| Crystal | System | Functional | Remark | Result |
|---|---|---|---|---|
| a-SiO$_{2}$ (4.1 OH/nm²) | reaction O-H* + Ru(EtCp)2 → O-Ru(EtCp)* + EtCpH (Ru(EtCp)2 = bis(ethylcyclopentadienyl)ruthenium) at a full inhibitor layer of pivalic acid (bound by tBuCOOH + OH* → C5H9O2* + H2O; 2.8 per nm²), less one molecule per cell,, at a gas pressure of 10 Pa, in a 1.45 nm² simulation cell | transition-state theory on optB88-vdW//r2SCAN+rVV10 | not checked against measurements; one patch of a glass that a learned potential made; the separated products may be too high; the slab has a lower form; with estimated vibrations | log10 of the rate constant of desorption of the gaseous product in s⁻¹ (250 °C) 6.4 |
| bare Ru(0001) slab | reaction HfCl4 → HfCl3* + Cl* at a full inhibitor layer of 1-octanethiol (bound by OctSH → C8H17S* + ½ H2; 5.7 per nm²), less one molecule per cell,, 1.57 nm² periodic slab model | r2SCAN+rVV10 | not checked against measurements; the reference layer relaxed to a lower form; the top may be a constrained point on the way into the layer | transition-state energy (relative to the separated reactants) 0.99 eV; shift of the transition-state energy by the inhibitor (inhibited less uninhibited surface, each at its best site) 3.81 eV |
| distorted bare cubic TaN(100) surface | pentakis(dimethylamido)tantalum adsorbed on a full inhibitor layer of acetic acid (bound by AcOH → C2H3O2* + ½ H2; 5.2 per nm²), 1.54 nm² periodic slab model | transition-state theory on optB88-vdW//r2SCAN+rVV10 | not checked against measurements; its electronic state is in doubt; the ideal slab's distortion is peculiar to this cell; with estimated vibrations | log10 of the rate constant of molecular desorption in s⁻¹ (150 °C) 11.9 |
| bare W(110) slab | reaction [C7H5O2]* + Hf(NMe2)4 → NMe2* + [C7H5O2]Hf(NMe2)3* (Hf(NMe2)4 = tetrakis(dimethylamido)hafnium) at a full inhibitor layer of benzoic acid (bound by PhCOOH → C7H5O2* + ½ H2; 2.0 per nm²), at a gas pressure of 10 Pa, in a 1.48 nm² simulation cell | transition-state theory on rev-vdW-DF2//r2SCAN+rVV10 | not checked against measurements; with estimated vibrations | log10 of the rate constant of the reaction from the adsorbed state in s⁻¹ (250 °C) -15.0 |
| bare Cu(111) slab | reaction [C6H6N]* + Si2Cl6 → Cl* + [C6H6N]Si(SiCl3)Cl2 at a full inhibitor layer of aniline (bound by aniline → C6H6N* + ½ H2; 5.4 per nm²), 1.48 nm² periodic slab model | r2SCAN+rVV10 | a surface atom is drawn up, over an unknown barrier; an inhibitor lifts off the surface, over an unknown barrier; an unconfirmed saddle | reacting Si-N distance at the transition state 2.90 Å; reacting Si-Cl distance at the transition state 2.07 Å; reacting Cl-Cu distance at the transition state 2.67 Å; reacting N-Cu distance at the transition state 1.87 Å |
| amorphous HfO₂ (6.7 OH/nm²) after the reaction Mo(CO)₆ → Mo(CO)₅* + CO | reaction Mo(CO)5* + H2 → Mo(CO)4(H2)* + CO, 1.19 nm² cell | r2SCAN+rVV10 | one patch of a glass that a learned potential made | Mo-H distance at the transition state (a bond that the reaction forms) 3.59 Å; Mo-C distance at the transition state (a bond that the reaction breaks) 3.43 Å; lower bound on the transition state's imaginary frequency 42 cm-1; zero-point correction to the transition-state energy (relative to the separated reactants) -0.02 eV |
| Si(100)-(2×1), with one NH2 and one H on each dimer, and every NH2 on the same side of the row | reaction Si-H* + MoOCl4 → Si-MoOCl3* + HCl, 1.18 nm² cell | r2SCAN+rVV10 | - | length of the new Mo-Si bond in the product 2.55 Å |
| TiN (100), bare | reaction ZnEt2 → ZnEt* + Et* (ZnEt2 = diethylzinc) at a full inhibitor layer of butanethiol (bound by BuSH → C4H9S* + ½ H2; 5.6 per nm²), less one molecule per cell,, 1.78 nm² periodic slab model | r2SCAN+rVV10 | not checked against measurements; other bonds change too; the inhibitors move aside, over an unknown barrier; the reference layer relaxed to a lower form | reaction energy (from the separated reactants to the adsorbed products) -0.30 eV |
| β-Si3N4(0001) with 6.0 Cl and 6.0 NH per nm² | reaction Cl* + HfCp(NMe2)3 → NMe2* + Hf(C5H5)Cl(NMe2)2 (HfCp(NMe2)3 = (cyclopentadienyl)tris(dimethylamido)hafnium), 1.50 nm² cell, gas at 10 Pa | transition-state theory on r2SCAN+rVV10 | this method missed its lab check on sticking probabilities | Arrhenius activation energy of the reaction from the adsorbed state (250 °C) 2.75 eV; log10 of the prefactor of the reaction from the adsorbed state in s⁻¹ (250 °C) 8.5; log10 of the rate constant of the reaction from the adsorbed state in s⁻¹ (250 °C) -18.0; log10 of the reverse rate constant in s⁻¹ (250 °C) -23.4; log10 of the reaction probability per collision (250 °C) -31.8 |
| Co native oxide surface model: wurtzite CoO(0001), 5.7 OH/nm², all bridging | reaction [C4H9S]* + MoCl5 → Cl* + [C4H9S]MoCl4 at a full inhibitor layer of butanethiol (bound by BuSH + OH* → C4H9S* + H2O; 5.7 per nm²), at a gas pressure of 10 Pa, in a 1.40 nm² simulation cell | transition-state theory on HSE06-D3(BJ)//r2SCAN+rVV10 | not checked against measurements; from a constrained structure, not a true saddle; in the adsorbed product the ligand only bridges to the surface; its electronic state is in doubt; other bonds change too; the separated products may be too high; the top may be a constrained point on the way into the layer; with estimated vibrations | log10 of the net rate per site in s⁻¹, ignoring competing reactions (250 °C) -20.0; log10 of the net rate per site in s⁻¹, ignoring competing reactions (400 °C) -15.7; log10 of the net rate per site in s⁻¹, ignoring competing reactions (550 °C) -12.9 |
| hydroxylated monoclinic ZrO2(-111), with 4.5 bridging OH per nm² | reaction O-H* + MoCl5 → O-MoCl4* + HCl at a full inhibitor layer of butanal (bound by butanal + H* → C4H9O*; 3.0 per nm²), less one molecule per cell,, 1.33 nm² cell, gas at 10 Pa | transition-state theory on HSE06-D3(BJ)//r2SCAN+rVV10 | not checked against measurements; with estimated vibrations | log10 of the net rate per site in s⁻¹, ignoring competing reactions (250 °C) 4.1; log10 of the net rate per site in s⁻¹, ignoring competing reactions (400 °C) 4.1; log10 of the net rate per site in s⁻¹, ignoring competing reactions (550 °C) 4.0 |
| bare NiAl(110) | reaction [C6H6N]* + MoO2Cl2 → Cl* + [C6H6N]MoO2Cl at a full inhibitor layer of aniline (bound by aniline → C6H6N* + ½ H2; 4.3 per nm²), 0.92 nm² cell | r2SCAN+rVV10 | not checked against measurements; from a constrained structure, not a true saddle; the top may be a constrained point on the way into the layer | transition-state energy (relative to the separated reactants) 0.91 eV |
| a-Al$_{2}$O$_{3}$ (7.2 OH/nm²) | reaction MoF6 → MoF5* + F* at a full inhibitor layer of butylphosphonic acid (bound by BuPO3H2 + OH* → PC4H10O3* + H2O; 5.4 per nm²), less one molecule per cell,, 1.11 nm² periodic slab model | HSE06-D3(BJ)//r2SCAN+rVV10 | not checked against measurements; a higher saddle may lie on the way; an unconfirmed saddle; one patch of a glass that a learned potential made; the reference layer relaxed to a lower form; the slab has a lower form | shift of the transition-state energy by the inhibitor (inhibited less uninhibited surface, each at its best site) 1.31 eV |
| hydroxyl-covered wurtzite ZnO(0001) (bridging OH coverage 5.6 nm⁻²) | reaction MoCl5 → MoCl4* + Cl* at a full inhibitor layer of aniline (bound by aniline + OH* → C6H6N* + H2O; 4.9 per nm²), less one molecule per cell,, at a gas pressure of 10 Pa, in a 1.44 nm² simulation cell | transition-state theory on HSE06-D3(BJ)//r2SCAN+rVV10 | not checked against measurements; from a constrained structure, not a true saddle; its electronic state is in doubt; the adsorbed precursor is ionized, so this holds only at about one per cell; the inhibitors move aside, over an unknown barrier; the polar slab has an unscreened field; the top may be a constrained point on the way into the layer; the top of the way in, as none of the reaction's own was located; with estimated vibrations | Arrhenius activation energy of the reaction from the adsorbed state (400 °C) 0.03 eV; log10 of the rate constant of the reaction from the adsorbed state in s⁻¹ (400 °C) 11.9; log10 of the forward rate per site in s⁻¹, ignoring the reverse reaction (400 °C) 4.1 |